When Al13Fe4 (space group C2/m, No. 12) is calculated with DFT (r2SCAN), the net magnetic moment is 0.00 μB/atom.
We ran DFT (r2SCAN) on Al2SnY5 (space group I4/mcm, No. 140) and found that its net magnetic moment is 0.09 μB/atom.
When Cu2O7PV (space group Cm, No. 8) is calculated with DFT (r2SCAN), the net magnetic moment is 0.00 μB/atom.
When C2Sc3Zn (space group P6_3/mmc, No. 194) is calculated with DFT (r2SCAN), the net magnetic moment is 0.05 μB/atom.